Simulation summary

Compound & Symmetry & expt. & Method & Result \\
\hline
Ta$_4$NiP & P4/mcc & - & PBEsol with spin–orbit coupling & plasma energy 2.8 eV; root mean square Fermi speed 0.24 ×10⁶ m/s; states of both spins at Fermi level 0.81 per eV per atom; electron phonon coupling lambda 0.55; transport electron phonon coupling 0.57; phonon energy below which half of the transport coupling lies 15 meV \\
Sc3Mg3PdPt2 & P-62m & - & PBEsol with spin–orbit coupling & plasma energy (a) 2.2 eV; plasma energy (c) 3.8 eV \\
BaPt$_5$ & P6/mmm & - & PBEsol with spin–orbit coupling & plasma energy 3.7 eV; root mean square Fermi speed 0.46 ×10⁶ m/s; states of both spins at Fermi level 0.47 per eV per atom; electron phonon coupling lambda 0.27; transport electron phonon coupling 0.30; phonon energy below which half of the transport coupling lies 10 meV \\
Ca2RhAgN & P4/mmm & - & r²SCAN & plasma energy 4.7 eV; root mean square Fermi speed 0.64 ×10⁶ m/s; states of both spins at Fermi level 0.39 per eV per atom; electron phonon coupling lambda 0.18; transport electron phonon coupling 0.19; phonon energy below which half of the transport coupling lies 18 meV \\
BaPdSn3 & I4mm & - & r²SCAN & plasma energy 4.6 eV; root mean square Fermi speed 0.81 ×10⁶ m/s; coupling weighted logarithmic mean phonon energy 10 meV; coupling weighted root mean square phonon energy 12 meV; lambda times mean square phonon energy 53 meV²; phonon energy below which half of lambda lies 10 meV \\
Hf2Nb2Zn & I4/mmm & - & r²SCAN & plasma energy 5.2 eV; root mean square Fermi speed 0.42 ×10⁶ m/s; states of both spins at Fermi level 1.09 per eV per atom; electron phonon coupling lambda 0.87; transport electron phonon coupling 0.85; phonon energy below which half of the transport coupling lies 16 meV \\
RhHf$_2$N$_2$ & I4/mmm & - & r²SCAN & plasma energy 5.3 eV; root mean square Fermi speed 0.71 ×10⁶ m/s; coupling weighted logarithmic mean phonon energy 19 meV; coupling weighted root mean square phonon energy 30 meV; lambda times mean square phonon energy 310 meV²; phonon energy below which half of lambda lies 15 meV \\
SrAuAl & P2$_1$3 & - & PBEsol with spin–orbit coupling & plasma energy 2.2 eV; root mean square Fermi speed 0.44 ×10⁶ m/s; coupling weighted logarithmic mean phonon energy 9.2 meV; coupling weighted root mean square phonon energy 16 meV; lambda times mean square phonon energy 50 meV²; phonon energy below which half of lambda lies 9.2 meV \\
pyrite-type CuSe$_2$ & - & CuSe2 (phase not stated): plasma energy 5.4 eV (approximate, free-carrier part with interband transitions removed, reflectivity Drude-oscillator fit) & r²SCAN & plasma energy 3.8 eV; root mean square Fermi speed 0.43 ×10⁶ m/s; coupling weighted logarithmic mean phonon energy 11 meV; coupling weighted root mean square phonon energy 14 meV; lambda times mean square phonon energy 120 meV²; phonon energy below which half of lambda lies 11 meV \\
Ti$_3$Se & Cmcm & - & r²SCAN & plasma energy 2.3 eV; root mean square Fermi speed 0.22 ×10⁶ m/s; states of both spins at Fermi level 0.69 per eV per atom; electron phonon coupling lambda 0.46; transport electron phonon coupling 0.45; phonon energy below which half of the transport coupling lies 22 meV \\
Cr & Pm-3n & Cr (Im-3m): electron–phonon coupling constant 0.13 (femtosecond pump-probe reflectivity) & r²SCAN & plasma energy 3.8 eV; root mean square Fermi speed 0.38 ×10⁶ m/s; states of both spins at Fermi level 0.43 per eV per atom; electron phonon coupling lambda 0.28; transport electron phonon coupling 0.28; phonon energy below which half of the transport coupling lies 31 meV \\
Sn$_5$Te$_6$ & R$\bar{3}$m & - & r²SCAN & plasma energy (a) 2.7 eV; plasma energy (c) 2.1 eV \\
CoTe2 & P-3m1 & - & r²SCAN & plasma energy 4.4 eV; root mean square Fermi speed 0.62 ×10⁶ m/s; states of both spins at Fermi level 0.45 per eV per atom; electron phonon coupling lambda 0.50; transport electron phonon coupling 0.48; phonon energy below which half of the transport coupling lies 11 meV \\
CaPdPb & P$\bar{6}$2m & - & PBEsol with spin–orbit coupling & plasma energy 3.1 eV; root mean square Fermi speed 0.46 ×10⁶ m/s; states of both spins at Fermi level 0.39 per eV per atom; electron phonon coupling lambda 0.32; transport electron phonon coupling 0.35; phonon energy below which half of the transport coupling lies 8.4 meV \\
BaAu$_5$ & P6/mmm & - & r²SCAN & plasma energy (a) 4.5 eV; plasma energy (c) 7.4 eV \\
Sr$_2$CuGa$_7$ & P$\bar{4}$m2 & - & r²SCAN & plasma energy (a) 5.4 eV; plasma energy (c) 3.2 eV \\